Calculated properties

At the HSE06 + spin-orbit coupling level, GaN/In0.0625Al0.1875Ga0.75N on GaN(0001) shows a conduction band discontinuity ΔEc (positive if higher in In0.0625Al0.1875Ga0.75N) of 0.0478 eV, a computed band gap of GaN of 3.22 eV and a computed band gap of In0.0625Al0.1875Ga0.75N of 3.31 eV. According to HSE06 + spin-orbit coupling, the InGaAs (In content 62.5%)–InAsP (P content 81.25%) heterointerface, pseudomorphic on InP(001) has a conduction band discontinuity ΔEc (positive if higher in InAs0.1875P0.8125) of 0.287 eV, a valence band discontinuity ΔEv (positive if higher in In0.625Ga0.375As) of 0.343 eV, a computed band gap of In0.625Ga0.375As of 0.536 eV and a computed band gap of InAs0.1875P0.8125 of 1.17 eV. According to HSE06 + spin-orbit coupling, the AlAsSb (Sb content 50%)–InAlAs (In content 62.5%) heterointerface, pseudomorphic on InP(110) has a conduction band discontinuity ΔEc (positive if higher in In0.625Al0.375As) of -0.506 eV, a valence band discontinuity ΔEv (positive if higher in AlAs0.5Sb0.5) of 0.147 eV, a computed band gap of AlAs0.5Sb0.5 of 1.52 eV and a computed band gap of In0.625Al0.375As of 1.16 eV. At the a dielectric-dependent hybrid + spin-orbit coupling level, the PbSnO3–Ba0.5Pb0.5SnO3 heterointerface, pseudomorphic on Ba0.5Pb0.5SnO3(001) (remark: this method failed a lab check: barrier for electrons) shows a conduction band discontinuity ΔEc (positive if higher in Ba0.5Pb0.5SnO3) of -0.496 eV. According to HSE06 + spin-orbit coupling, the GaSb–InAsSb (Sb content 56.25%) heterointerface, pseudomorphic on GaSb(001) (remark: a layer has next to no gap) has a conduction band discontinuity ΔEc (positive if higher in InAs0.4375Sb0.5625) of -0.612 eV, a valence band discontinuity ΔEv (positive if higher in GaSb) of 0.0400 eV, a computed band gap of GaSb of 0.589 eV and a computed band gap of InAs0.4375Sb0.5625 of 0.0167 eV. At the HSE06 + spin-orbit coupling level, the In0.875Al0.125As0.75P0.25–In0.5Al0.3125Ga0.1875As heterointerface, pseudomorphic on In0.625Al0.375As(001) shows a conduction band discontinuity ΔEc (positive if higher in In0.5Al0.3125Ga0.1875As) of 0.176 eV, a valence band discontinuity ΔEv (positive if higher in In0.875Al0.125As0.75P0.25) of 0.0307 eV, a computed band gap of In0.875Al0.125As0.75P0.25 of 0.828 eV and a computed band gap of In0.5Al0.3125Ga0.1875As of 1.03 eV. At the HSE06 + spin-orbit coupling level, the SiGe (Ge content 25%)–SiGe (Ge content 6.25%) heterointerface, pseudomorphic on Si(110) shows a conduction band discontinuity ΔEc (positive if higher in Si0.9375Ge0.0625) of -0.0461 eV, a valence band discontinuity ΔEv (positive if higher in Si0.75Ge0.25) of 0.207 eV, a computed band gap of Si0.75Ge0.25 of 0.907 eV and a computed band gap of Si0.9375Ge0.0625 of 1.07 eV. According to a dielectric-dependent hybrid + spin-orbit coupling, the CaHf0.25Sn0.75O3–CaSnO3 heterointerface, pseudomorphic on SrTiO3(001) (remark: this method failed a lab check: barrier for electrons) has a conduction band discontinuity ΔEc (positive if higher in CaSnO3) of -0.784 eV. At the HSE06 + spin-orbit coupling level, the In0.5Al0.5As0.3125P0.6875–In0.1875Al0.0625Ga0.75As heterointerface, pseudomorphic on GaAs(110) shows a conduction band discontinuity ΔEc (positive if higher in In0.1875Al0.0625Ga0.75As) of -0.201 eV, a valence band discontinuity ΔEv (positive if higher in In0.5Al0.5As0.3125P0.6875) of -0.532 eV, a computed band gap of In0.5Al0.5As0.3125P0.6875 of 1.88 eV and a computed band gap of In0.1875Al0.0625Ga0.75As of 1.15 eV. According to a dielectric-dependent hybrid + spin-orbit coupling, the β-Al0.25In0.25Ga1.5O3–β-(Al0.25Ga0.75)2O3 heterointerface, pseudomorphic on β-Ga2O3(−201) has a conduction band discontinuity ΔEc (positive if higher in β-(Al0.25Ga0.75)2O3) of 0.257 eV, a computed band gap of β-Al0.25In0.25Ga1.5O3 of 5.05 eV and a computed band gap of β-(Al0.25Ga0.75)2O3 of 5.41 eV. According to HSE06 + spin-orbit coupling, the CdTe–CdMgTe (Cd content 50%) heterointerface, pseudomorphic on CdTe(001) has a conduction band discontinuity ΔEc (positive if higher in Cd0.5Mg0.5Te) of 0.468 eV, a valence band discontinuity ΔEv (positive if higher in CdTe) of 0.315 eV, a computed band gap of CdTe of 1.27 eV and a computed band gap of Cd0.5Mg0.5Te of 2.05 eV. At the HSE06 + spin-orbit coupling level, the InAsSb (Sb content 93.75%)–InGaSb (In content 56.25%) heterointerface, pseudomorphic on InP0.0625Sb0.9375(110) (remark: a layer has next to no gap) shows a conduction band discontinuity ΔEc (positive if higher in In0.5625Ga0.4375Sb) of -0.0694 eV, a valence band discontinuity ΔEv (positive if higher in InAs0.0625Sb0.9375) of -0.0789 eV, a computed band gap of InAs0.0625Sb0.9375 of 0.0108 eV and a computed band gap of In0.5625Ga0.4375Sb of -0.138 eV. According to HSE06 + spin-orbit coupling, the GaAsSb (Sb content 50%)–Al0.25Ga0.75As0.125Sb0.875 heterointerface, pseudomorphic on InAs(001) has a conduction band discontinuity ΔEc (positive if higher in Al0.25Ga0.75As0.125Sb0.875) of 0.515 eV, a valence band discontinuity ΔEv (positive if higher in GaAs0.5Sb0.5) of 0.0279 eV, a computed band gap of GaAs0.5Sb0.5 of 0.299 eV and a computed band gap of Al0.25Ga0.75As0.125Sb0.875 of 0.842 eV. According to HSE06 + spin-orbit coupling, the Ge–SiGe (Ge content 28.125%) heterointerface, pseudomorphic on Si0.1875Ge0.8125(001) has a conduction band discontinuity ΔEc (positive if higher in Si0.71875Ge0.28125) of -0.517 eV, a valence band discontinuity ΔEv (positive if higher in Ge) of 0.487 eV, a computed band gap of Ge of 0.710 eV and a computed band gap of Si0.71875Ge0.28125 of 0.680 eV. At the HSE06 + spin-orbit coupling level, GaAs/Al0.5625Ga0.4375As0.6875Sb0.3125 on GaAs(001) shows a conduction band discontinuity ΔEc (positive if higher in Al0.5625Ga0.4375As0.6875Sb0.3125) of 0.268 eV, a valence band discontinuity ΔEv (positive if higher in GaAs) of -0.221 eV, a computed band gap of GaAs of 1.30 eV and a computed band gap of Al0.5625Ga0.4375As0.6875Sb0.3125 of 1.35 eV. According to a dielectric-dependent hybrid + spin-orbit coupling, the Ba0.5Ca0.5ZrO3–La0.5Bi0.5In0.5Y0.5O3 heterointerface, pseudomorphic on Ba0.5Ca0.5ZrO3(001) (remark: this method failed a lab check: barrier for electrons) has a conduction band discontinuity ΔEc (positive if higher in La0.5Bi0.5In0.5Y0.5O3) of -0.189 eV.